[DFT-r2SCAN] YAg4Zn (C2/m): ε2^inter(3 eV) = 9.9, ε2^inter(5 eV) = 5.2
[DFT-r2SCAN] Tm3Cu4Ge4 (Immm): 4p-projected electron count per Ge site in the occupied bands = 3.3, barycentre of the filled part of the Ge 4p band referenced to the Fermi energy = -3.13 eV